| formula | system | theory | remark | isotropic hyperfine coupling constant of ⁶⁷Zn [MHz] | ⁶⁷Zn anisotropic hyperfine constant b (A∥ = a + 2b) [MHz] |
|---|---|---|---|---|---|
| zinc oxide | complex of a substitutional Li impurity at the Zn site and a Zn monovacancy, charge -1, spin 1, about C1 symmetry, nucleus: Zn with 4 O at 1.95 to 1.97 Å, 1.97 Å from the atom with the most spin, the higher in isotropic coupling's size of 2 such | PBEsol on HSE06 geometries | the isotropic part lacks core polarization | -10.8 | -1.24 |